Computed values

hydroxylated monoclinic HfO2(-111) with terminal and bridging OH densities of 2.3 and 2.3 nm⁻² respectively, band of the O-H stretch of hydrogen-bonded OH bonded to two Hf (3 modes per cell) at the reacting site before the step O-H* + HfI4 → O-HfI3* + HI, cell area 1.3 nm² by r2SCAN+rVV10 => mean bond distance of the stretching bonds 0.997 angstrom, Cartesian interatomic force constant along the bond 34.0 eV/Å², d_HB(H···O) 1.73 angstrom
otherwise H-covered Ge(110), band of the Ge-Si stretch of SiH3 bonded to Ge (one mode per cell) at the reacting site before the step SiH3* → SiH* + H2(g) (at two bonded surface atoms (Ge-SiH3 and Ge-H)), 1.4 nm² cell by rev-vdW-DF2 => mean bond distance of the stretching bonds 2.410 angstrom
clean Si(001)-(2×1) surface, band of the Si-H stretch of SiH bonded to C and two Si (one mode per cell) at the reacting site after the step SiH2Cl2(g) → SiHCl2* + H* (at the two atoms of one dimer (bare Si and bare C)), cell area 2.4 nm² by r2SCAN+rVV10 (remark: the product may have lower forms) => mean bond distance of the stretching bonds 1.490 angstrom, Cartesian interatomic force constant along the bond 16.2 eV/Å²
SiO2(101) (α-cristobalite, 4.9 single silanols/nm²), band of the Si-O stretch of O bonded to Hf and Si (mixed with the Hf-O stretch of O bonded to Hf and Si; motion of the slab's own bonds; one mode per cell) at the reacting site before the step O-Hf(C5H5)(NMe2)2* → O-HfH(C5H5)(NMe2)* + MeN=CH2 (earlier: HfCp(NMe2)3 binds at O-H and loses NMe2 as HNMe2), cell area 1.6 nm² by DFT (PBEsol) => mean bond distance of the stretching bonds 1.612 angstrom
hydroxyl-terminated α-Al2O3(0001) (15.3 μ-OH/nm²), band of the O-H stretch of OH bonded to two Al (one mode per cell) at the reacting site after the step O-H* + O-MoF5* → (O)2MoF4* + HF (earlier: MoF6 binds at O-H and loses F as HF), cell area 1.4 nm² by r2SCAN+rVV10 (remark: the product may have lower forms) => mean bond distance of the stretching bonds 0.960 angstrom, Cartesian interatomic force constant along the bond 49.9 eV/Å²
Si0.5Ge0.5(100)-(2×1), with one H on each dimer atom, band of the Ge-H stretch of GeH bonded to Ge and two Si (one mode per cell) at the reacting site after the step Si-H* + MoO2Cl2 → Si-MoO2Cl* + HCl, 1.2 nm² cell by r2SCAN+rVV10 (remark: one random arrangement of the alloy; the product may have lower forms) => mean bond distance of the stretching bonds 1.534 angstrom, Cartesian interatomic force constant along the bond 15.5 eV/Å²
β-Si3N4(0001) with 6.0 NH2/nm² and 6.0 NH/nm², band of the antisymmetric C-H stretch of CH3 bonded to C (2 modes per cell) at the reacting site after the step N-H* + Si(nPr)Cl3 → N-Si(nPr)Cl2* + HCl, cell area 1.5 nm² by rev-vdW-DF2 (remark: the product may have lower forms) => mean bond distance of the stretching bonds 1.103 angstrom
GaN(10-10) surface with each top-layer Ga capped by one NH2 and each top-layer N by one H, band of the antisymmetric N-H stretch of weakly hydrogen-bonded NH2 bonded to Ga (6 modes per cell), cell area 1.0 nm² by r2SCAN+rVV10 => mean bond distance of the stretching bonds 1.017 angstrom, Cartesian interatomic force constant along the bond 40.3 eV/Å²
clean Si0.75Ge0.25(001)-2×1, band of the Si-H stretch of SiH2 bonded to two Si (2 modes per cell) at the reacting site after the step Si2H6(g) → Si2H5* + H* (at the two atoms of one dimer (bare Si and bare Si)), 2.4 nm² cell by rev-vdW-DF2 (remark: the product may have lower forms) => mean bond distance of the stretching bonds 1.500 angstrom
AlN(10-10) surface with each top-layer Al capped by one NH2 and each top-layer N by one H, band of the Al-N stretch of NH2 bonded to Al (mixed with the motion of the slab's own bonds; one mode per cell) at the reacting site after the step N-H* + Hf(NEtMe)4 → N-Hf(NEtMe)3* + HNEtMe, cell area 0.9 nm² by rev-vdW-DF2 (remark: the product may have lower forms) => mean bond distance of the stretching bonds 1.839 angstrom
otherwise H-covered 4H-SiC(000-1) with bilayer steps, band of the Si-H stretch of SiH3 bonded to Si (the higher in wavenumber of 2 such; one mode per cell) at the reacting site after the step SiH4(g) → SiH3* + H* (at an atom of a step's edge and the lower terrace's nearest (bare Si and bare C); with very narrow terraces), cell area 2.6 nm² by DFT (PBEsol) (remark: the product may have lower forms) => mean bond distance of the stretching bonds 1.502 angstrom
adsorbate-free Ru(0001), band of the antisymmetric C-H stretch of CH3 bonded to O (2 modes per cell) at the reacting site before the step OMe* + H* → MeOH (earlier: MeOH dissociates at a bond to H), cell area 1.0 nm² by r2SCAN+rVV10 => mean bond distance of the stretching bonds 1.093 angstrom, Cartesian interatomic force constant along the bond 29.9 eV/Å²